According to rev-vdW-DF2//r2SCAN+rVV10, the etch step (*O)3Si(CF3) + HCl(g) → (*O)3SiCl + CHF3(g) (HCl replacing CF3) on α-cristobalite SiO2(101) with 4.9 single silanols per nm² (1.63 nm² cell) (remark: r2SCAN+rVV10 missed its lab check on barriers) has an activation barrier relative to the adsorbed reactants of 2.62 eV.